Computed values

Compound & Space group & Case & Method & Energy difference ΔE with respect to the unstrained lattice [meV per atom] & Average in-plane normal stress (+ tensile, − compressive) [GPa] \\
\hline
SnNaP & P63mc & +2% equibiaxial strain in (10-10) & DFT (PBE) & 4.020 & 1.181 \\
HfZrGe2O8 & P422 & +1.2% biaxial strain in the (001) plane & DFT (PBEsol) & 3.809 & 5.237 \\